Simulation summary

Ca2BiF2 (I4/mmm) by DFT (r2SCAN) → mean atomic volume 20.3 A^3/atom
ScHfN2 (R-3m) by DFT-PBEsol → mean atomic volume 11.2 A^3/atom
YZrSb (I4/mmm) by r2SCAN+rVV10 → mean atomic volume 25.1 A^3/atom
YTi3N4 (Pm-3m) by r2SCAN+rVV10 → mean atomic volume 10.7 A^3/atom
AlGe (P-1) by revTPSS → mean atomic volume 20.7 A^3/atom
ZrTiPd (P4/nmm) by DFT (r2SCAN) → mean atomic volume 18.0 A^3/atom
MgCoP4O12 (C2/c) by r2SCAN+U → mean atomic volume 11.8 A^3/atom
Y4In3(BAs2O8)(AsO4)6 (I-42m) by B3LYP → mean atomic volume 13.2 A^3/atom
Cu2HgGeTe2S2 (C2) by r2SCAN+rVV10 → mean atomic volume 23.6 A^3/atom
SrIr2Ga3 (P6/mmm) by DFT (r2SCAN) → mean atomic volume 18.4 A^3/atom
BiIn11W12O48 (Cmmm) by r2SCAN+U → mean atomic volume 12.2 A^3/atom
Sc2O2(SeO3) (P21/c) by DFT (r2SCAN) → mean atomic volume 13.4 A^3/atom
IrCuGe24Si32P6 (P1) by DFT (r2SCAN) → mean atomic volume 20.7 A^3/atom
Nb2AlC MAX phase (P63/mmc) by DFT-PBEsol → mean atomic volume 14.3 A^3/atom
Bi31CrO32Se16 (Cmm2) by DFT (r2SCAN) → mean atomic volume 18.6 A^3/atom
silicon monoselenide (SiSe) (I4_1/amd) by hybrid DFT (HSE06) → mean atomic volume 31.9 A^3/atom